rev-vdW-DF2 gives the decomposition of surface-bound Co(CO)(NO) to surface-bound Co(CO) and NO on silicon-terminated CoSi$_2$(111) (remark: the saddle has no imaginary mode on a rigid slab) a d$_{TS}$(Co-N), breaking bond of 2.63 Å, a Q$_{ads}$^TS (Bader, net) of -0.59 e and a ZPE correction to the forward barrier of 0.00 eV.